| Compound | Symmetry | System | Functional | Remark | Result |
|---|---|---|---|---|---|
| hexagonal Mg3CuAl3Ge2 | P-62m, no. 189 | - | r2SCAN-L | - | DOS within ~0.2 eV of E_F 0.298 states/eV per atom |
| tetragonal CaScTaIr2 | I-4m2, no. 119 | (100) surface plane, 4.3 Å thick film | LDA | - | DOS within ~0.2 eV of E_F 1.125 states/eV per atom |
| tetragonal CrRu5Si4 | P4/mmm, no. 123 | - | MS0 | not the ground state | DOS within ~0.2 eV of E_F 0.192 states/eV per atom; highest spin magnetic moment among all atomic sites 2.500 Bohr magnetons |
| tetragonal LaPdZnGa2 | I-4m2, no. 119 | (100) surface plane, 8.7 Å thick film | HSE12s | - | DOS within ~0.2 eV of E_F 0.431 states/eV per atom |
| tetragonal YRh2Zn2 | P4/mbm, no. 127 | (100) surface plane, 18.0 Å thick film | PBEsol | - | DOS within ~0.2 eV of E_F 0.395 states/eV per atom |
| cubic Sc2Ni6B | Fm-3m, no. 225 | (111) surface plane, 4.3 Å thick film | r2SCAN | - | DOS within ~0.2 eV of E_F 0.417 states/eV per atom |
| tetragonal NpAsTe | P4/nmm, no. 129 | (100) surface plane, 8.1 Å thick film | PBEsol | - | DOS within ~0.2 eV of E_F 2.678 states/eV per atom; DOS spin polarization near E_F 89.92 %; highest spin magnetic moment among all atomic sites 3.617 Bohr magnetons |
| La3AuZn2 | - | thin (110)-oriented layer, about 8 Å thick, with silver in place of the outermost gold | HSE12s+SOC | - | DOS within ~0.2 eV of E_F 0.923 states/eV per atom |
| ScNbGe | - | (001) film, about 7 Å thick (on the ordered crystal's own axes), with Sb for the outermost Sc | HSE06 | doubtful | DOS within ~0.2 eV of E_F 0.325 states/eV per atom |
| Zr4CoGa | P4/mcc | (101) surface, 8.3 Å film | PBEsol | - | DOS within ~0.2 eV of E_F 1.262 states/eV per atom |
| hexagonal Zr6ZnSb2 | P-62m, no. 189 | (10-10) surface plane, 19.8 Å thick film | PBEsol | - | DOS within ~0.2 eV of E_F 0.876 states/eV per atom |
| rhombohedral Cr3N2 | R-3c, no. 167 | (0001) surface plane, 4.7 Å thick film | LDA | - | DOS within ~0.2 eV of E_F 0.783 states/eV per atom |
| orthorhombic Ti2NbVO8 | Imm2, no. 44 | (010) surface plane, 9.8 Å thick film | r2SCAN | - | DOS within ~0.2 eV of E_F 0.108 states/eV per atom; DOS spin polarization near E_F 98.13 %; highest spin magnetic moment among all atomic sites 1.495 Bohr magnetons |
| monoclinic Mo3Al8 | C2/m, no. 12 | (100) surface plane, 13.5 Å thick film | PBEsol | - | DOS within ~0.2 eV of E_F 0.463 states/eV per atom |
| SrAg2GaSi | - | (100) film, about 9 Å thick (on the ordered crystal's own axes), with Zn for the outermost Ag | r2SCAN | - | DOS within ~0.2 eV of E_F 0.407 states/eV per atom |
| monoclinic CoCu7 | P2_1/m, no. 11 | (010) surface plane, 3.7 Å thick film | HSE06 | - | DOS within ~0.2 eV of E_F 0.224 states/eV per atom |
| Y2GeAs | Cmcm | - | r2SCAN | - | DOS within ~0.2 eV of E_F 0.320 states/eV per atom |
| Y6N5F | - | (010) film, about 10 Å thick ({110} on the underlying cubic axes), with In for the outermost Y | r2SCAN | - | DOS within ~0.2 eV of E_F 0.156 states/eV per atom |
| tetragonal Fe5Si | P4/mmm, no. 123 | - | HSEsol | - | DOS within ~0.2 eV of E_F 0.353 states/eV per atom; DOS spin polarization near E_F -35.92 %; highest spin magnetic moment among all atomic sites 3.030 Bohr magnetons |
| rhombohedral CsSmS2 | R-3m, no. 166 | - | r2SCAN | doubtful: the average over energy may be far from the value at the Fermi level itself, and can even change the other way | DOS within ~0.2 eV of E_F 0.649 states/eV per atom |
| V4Cr3 | Cm | (010) surface, 5.8 Å film | PBEsol | - | DOS within ~0.2 eV of E_F 1.468 states/eV per atom |
| Ca3RhIn3Ge2 | P-62m | - | HSE06 | - | DOS within ~0.2 eV of E_F 0.504 states/eV per atom |
| orthorhombic Ti3Ge | Cmcm, no. 63 | (110) surface plane, 10.0 Å thick film | LDA (VWN) | - | DOS within ~0.2 eV of E_F 1.087 states/eV per atom |
| cubic CrIrGa2 | Fm-3m, no. 225 | (110) surface plane, 4.3 Å thick film | PBEsol+SOC | - | DOS within ~0.2 eV of E_F 0.718 states/eV per atom; highest spin magnetic moment among all atomic sites 3.369 Bohr magnetons; largest single-atom μ_orb (magnitude) 0.025 Bohr magnetons |